First-principles data

According to ωB97X-D3(BJ), gaseous Ru(N(SiH3)2)Cp(CO)2 has a molecular dipole moment of 5.28 D. At the ωB97X-D3(BJ) level, gaseous W((CH3)3CN)2(N(CH3)2)2 shows a molecular dipole moment of 0.29 D. According to rev-vdW-DF2, gaseous FeMn2(CO)14 (from the C2/m crystal, 2 f.u. per primitive cell) has a molecular dipole moment of 0.00 D, a lowest ω$_{harm}$ of 30 1/cm, a mean r(Mn–C) of 1.832 Å, a mean r(Fe–C) of 1.795 Å and a mean r(Fe–Mn) of 2.821 Å. At the ωB97M-V without VV10//ωB97X-D3(BJ) level, gaseous Zn(dmp)2 (name: bis(3-dimethylaminopropyl)zinc) shows a molecular dipole moment of 2.86 D. According to ωB97M-V without VV10//ωB97X-D3(BJ), gaseous MnCp(CO)(PH3) (name: carbonyl(cyclopentadienyl)(phosphine)manganese) (remark: a ground state's spin is unsure) has a molecular dipole moment of 3.34 D. At the ωB97X-D3(BJ) level, gaseous Ir(CH3)2F4 shows a molecular dipole moment of 1.01 D. According to ωB97M-V without VV10//ωB97X-D3(BJ), gaseous Co(acac)(C2H4) (name: (acetylacetonato)(ethylene)cobalt) has a molecular dipole moment of 0.99 D. At the ωB97X-D3(BJ) level, gaseous In(SiHCl2)F2 shows a molecular dipole moment of 3.93 D. At the ωB97M-V without VV10//ωB97X-D3(BJ) level, gaseous LaCp2(SiH3) (name: bis(cyclopentadienyl)(silyl)lanthanum) shows a molecular dipole moment of 6.06 D. According to rev-vdW-DF2, gaseous In(iPr-guan)2Cl (derived from a hypothetical crystal (space group P21/c, 4 formula units per primitive cell) with the packing of the Al analogue) has a molecular dipole moment of 5.50 D, a mean r(In–Cl) of 2.410 Å and a mean r(In–N) of 2.240 Å. According to ωB97X-D3(BJ), gaseous AlBrF2 has a molecular dipole moment of 0.61 D. At the rev-vdW-DF2 level, gaseous Rh(C9H15O2)3 (C9H15O2 has SMILES CCCCC(C(C)=O)=C(C)[O-]) (from the crystal with space group P-1, 2 formula units per primitive cell, hypothetical packing copied from the Co analogue) shows a molecular dipole moment of 0.87 D and a mean r(Rh–O) of 1.993 Å. According to ωB97X-D3(BJ), gaseous Zr(OH)3Cl has a molecular dipole moment of 3.77 D. According to ωB97X-D3(BJ), gaseous SiH(CH3)2(OH) has a molecular dipole moment of 1.13 D. According to ωB97X-D3(BJ), gaseous Pt(OH)2F4 has a molecular dipole moment of 3.23 D. At the rev-vdW-DF2 level, gaseous Y(C12H24N3)3 (C12H24N3 has SMILES CC(C)N=C([N-]C(C)C)N1CCCCC1) (derived from a hypothetical crystal (space group P$\bar{1}$, 2 formula units per primitive cell) with the packing of the Ce analogue) shows a molecular dipole moment of 0.18 D and a mean r(Y–N) of 2.378 Å. At the ωB97X-D3(BJ) level, gaseous RhH(C2H4)(acac)F (acac: acetylacetonate) (remark: a species has a lower, rearranged form) shows a molecular dipole moment of 5.23 D. According to ωB97X-D3(BJ), gaseous Ta(CH3O)3Cl2 has a molecular dipole moment of 1.98 D. According to ωB97X-D3(BJ), gaseous Ti(CH3O)2F2 has a molecular dipole moment of 4.18 D. At the ωB97X-D3(BJ) level, gaseous CH3N(CH3)SiH2GeH3 shows a molecular dipole moment of 1.23 D.